Q: What does DFT (LDA) give for a sheet of CdSnSSe (biaxial in-plane strain ε = -1.6%)?
A: The energy relative to the unstrained cell is -2.378 meV/atom and the mean in-plane stress, positive in tension is 0.234 N/m.

Task: estimate the DFT-PBEsol result for PbSnGe2 (Pmm2) (under biaxial strain of -2.4% in the (100) plane).
Answer: density of states within about 0.2 eV of the Fermi level 0.176 states/eV per atom and mean in-plane stress, positive in tension -1.671 GPa